Calculated properties

Crystal & Case & Functional & Remark & Result \\
\hline
bare W(110) slab & (cyclopentadienyl)tris(dimethylamido)hafnium adsorbed on a full inhibitor layer of (dimethylamino)dimethyl(octyl)silane (bound by SiMe2(nOct)(NMe2) → SiC11H26N* + CH3*; 1.3 per nm²), 1.48 nm² cell & transition-state theory on r²SCAN+rVV10 & not checked against measurements; with estimated vibrations & Arrhenius activation energy of molecular desorption at 250 °C 0.84 eV; log10 of the desorption prefactor of the molecularly adsorbed species in s⁻¹ at 250 °C 19.1; common logarithm of k_des in s⁻¹ for the molecularly adsorbed species leaving intact at 150 °C 9.1; common logarithm of k_des in s⁻¹ for the molecularly adsorbed species leaving intact at 250 °C 11.0; common logarithm of k_des in s⁻¹ for the molecularly adsorbed species leaving intact at 350 °C 12.3 \\
amorphous HfO2 with 6.7 OH per nm² & reaction [C5H7O2]* + HfCpCl3 → Cl* + [C5H7O2]Hf(C5H5)Cl2* (HfCpCl3 = trichloro(cyclopentadienyl)hafnium) at a full inhibitor layer of acetylacetone (enol) (bound by Hacac + OH* → C5H7O2* + H2O; 3.3 per nm²), 1.19 nm² cell, gas at 10 Pa & transition-state theory on optB88-vdW//r²SCAN+rVV10 & not checked against measurements; from a constrained structure, not a true saddle; in the adsorbed product the ligand only bridges to the surface; one patch of a glass that a learned potential made; the true top may be higher; with estimated vibrations & log10 of the rate constant of the reverse reaction in s⁻¹ at 250 °C 2.9 \\